DFT results

Within DFT (PBEsol), CuInSi2O6 in R3 (-0.5% biaxial strain in the (0001) plane) is found to have an electron band mass of 0.35 m_e.